When tetragonal Fe2Sr2OSe2F2 [I4/mmm, tetragonal] is calculated with r2SCAN, the electron mass (in the ab plane) is 14 m_e.
When monoclinic C4H6Cl4Cu4N4 [P21/c, monoclinic] is calculated with r2SCAN+rVV10, the electron mass (at 6° from [101]) is 5.2 m_e, the electron mass (at 26° from a) is 8.4 m_e and the electron mass (along b) is 9.6 m_e.
We ran r2SCAN+U on monoclinic Ti3Fe3Bi7O21 [Cm, monoclinic] and found that its electron mass (along b) is 3.3 m_e and its electron mass (along a) is 4.2 m_e.
We ran r2SCAN+rVV10 on monoclinic Ba2GeTe2S2 [P21/m, monoclinic] and found that its electron mass (at 2° from c) is 0.23 m_e, its electron mass (along b) is 1.2 m_e and its electron mass (at 2° from the normal to the bc plane) is 1.6 m_e.
We ran r2SCAN on monoclinic IrCa2Na2O6 [C2/m, monoclinic] and found that its electron mass (along a) is 3.5 m_e and its electron mass (along b) is 28 m_e.
When orthorhombic Mg2SeO3F2 [Pnma, orthorhombic] is calculated with r2SCAN, the electron mass (along a) is 1.5 m_e, the electron mass (along b) is 2.7 m_e and the electron mass (along c) is 10 m_e.
We ran r2SCAN+U+rVV10 on triclinic Fe2KRbBr8 [P-1, triclinic] and found that its electron mass (along a) is 5.3 m_e and its electron mass (along c) is 49 m_e.
We ran r2SCAN+U on orthorhombic InMnF3 [Ama2, orthorhombic] and found that its electron mass (along c) is 0.45 m_e, its electron mass (along a) is 0.68 m_e and its electron mass (along b) is 0.75 m_e.